- rhombohedral GaPdMgBa (space group #160): DFT-r2SCAN ⟨q_Bader⟩(Ba) 1.13 e, ⟨q_Bader⟩(Mg) 1.22 e, ⟨q_Bader⟩(Pd) -1.72 e, ⟨q_Bader⟩(Ga) -0.63 e
- rhombohedral LaNaSeS (space group #160): DFT-HSE06 theoretical Eg 3.07 eV
- Ni7Al (space group Fm-3m): DFT-r2SCAN density of electronic states at εF 1.03 per eV per atom
- rhombohedral SnGa8Zn6 (space group #148): DFT-r2SCAN interband contribution to ε2 at 3 eV 8.7, interband contribution to ε2 at 5 eV 1.9
- hexagonal CuEuSb (space group #194): DFT-r2SCAN product of resistivity and electron mean free path along the least favourable axis 208 ×10⁻¹⁶ Ω m², transport spin polarisation 87 %
- tetragonal LiFeSe2O6 (space group #122): r²SCAN+U effective mass of electrons 32.00 m_e
- YAgAu4 (space group F-43m): DFT-r2SCAN theoretical energy gap including spin-orbit interaction 0.00 eV
- orthorhombic ZrSc2N (space group #71): DFT-r2SCAN (remark: elastically unstable) mass density 4.41 g cm⁻³
- hexagonal Ti2Ge (space group #194): DFT-r2SCAN interband contribution to ε2 at 3 eV 14, interband contribution to ε2 at 5 eV 13
- Mg2Pt9Au (space group P4/mmm): DFT-r2SCAN spectral reflectance R(λ) at 450 nm 63 %, spectral reflectance R(λ) at 550 nm 65 %, spectral reflectance R(λ) at 633 nm 71 %, spectral reflectance R(λ) at 650 nm 71 %
- Na2LiAs2 (space group C2/m): DFT-r2SCAN PDOS(EF) of arsenic 4s orbitals per eV per atom of As 0.005, PDOS(EF) of arsenic 4p orbitals per eV per atom of As 0.75
- triclinic Ti4La3BaO12 (space group #1): r²SCAN+U average volume of barium atoms by Bader partitioning 20.6 Å^3, average volume of lanthanum atoms by Bader partitioning 17.8 Å^3, average volume of titanium atoms by Bader partitioning 7.6 Å^3, average volume of oxygen atoms by Bader partitioning 12.4 Å^3